First-principles data

HfOsIrGa (F4̄3m, No. 216) / r2SCAN+rVV10 / modulus of elasticity in shear 123 GPa / Young's modulus 318 GPa
Mn₄Ir₃Al (P4/mmm, No. 123) / r²SCAN / modulus of elasticity in shear 101 GPa / Young's modulus 254 GPa
FePdAu₂ (P4/mmm, No. 123) / r²SCAN / modulus of elasticity in shear 39 GPa / Young's modulus 109 GPa
Mg₂ScV₃N₆ (C2/m, No. 12) / r²SCAN / modulus of elasticity in shear 175 GPa / Young's modulus 420 GPa
KTcO(AsO4) (Pna21) / r²SCAN / modulus of elasticity in shear 47 GPa / Young's modulus 116 GPa
Co₃Cu₅ (P3̄m1, No. 164) / r²SCAN / modulus of elasticity in shear 73 GPa / Young's modulus 192 GPa
Cu₂MoO₅ (C2/m, No. 12) / r2SCAN+U / modulus of elasticity in shear 36 GPa / Young's modulus 96 GPa
LiBeP (P4/nmm) / r²SCAN / modulus of elasticity in shear 46 GPa / Young's modulus 112 GPa
Y₄SbO₄I (C2/m, No. 12) / r²SCAN / modulus of elasticity in shear 39 GPa / Young's modulus 100 GPa
CrXeF₆ (P2₁/c, No. 14) / r2SCAN+U+rVV10 / modulus of elasticity in shear 9 GPa / Young's modulus 22 GPa
Ta₂W₂O₉ (C2/m, No. 12) / r2SCAN+U / modulus of elasticity in shear 54 GPa / Young's modulus 148 GPa
Ba₄CdScRuMoO₁₂ (Pmmn, No. 59) / r2SCAN+U+rVV10 / modulus of elasticity in shear 81 GPa / Young's modulus 205 GPa